monoclinic Sc2GeO5 in C2/c, monoclinic
functional: HSE06
formation energy: -3.0 eV per atom

cubic Nb in Pm-3n, cubic, NM calculation
functional: r2SCAN+rVV10
formation energy: 0.1 eV per atom

triclinic Gd8GaAl7O24 in P-1, triclinic
functional: r²SCAN
formation energy: -3.5 eV per atom

tetragonal Y2Cu2In in P4/mbm, tetragonal
functional: r²SCAN
formation energy: -0.4 eV per atom

Sc2CoIn in Fm-3m
functional: r²SCAN
formation energy: -0.4 eV per atom

tetragonal CuAl2AsSe2 in I-4m2, tetragonal
functional: r²SCAN
formation energy: -0.7 eV per atom

orthorhombic YInTe3 in Ama2, orthorhombic
functional: r2SCAN+rVV10
formation energy: -1.0 eV per atom

rutile-type ZrO2
functional: r2SCAN+rVV10
formation energy: -3.7 eV per atom
expt.: ZrO2 (phase not stated): formation enthalpy = -258.2 kcal/mol (298 K)

cubic Zr3Pt3Sb4 in I-43d, cubic
functional: r²SCAN
formation energy: -0.9 eV per atom

tetragonal Ru2Be2Ga in I4/mmm, tetragonal
functional: r²SCAN
formation energy: -0.2 eV per atom

monoclinic NaSn2VO6 in P2_1/c, monoclinic
functional: r2SCAN+U
formation energy: -2.0 eV per atom

orthorhombic CaCuIn3 in Pnma, orthorhombic
functional: r2SCAN+rVV10
formation energy: -0.3 eV per atom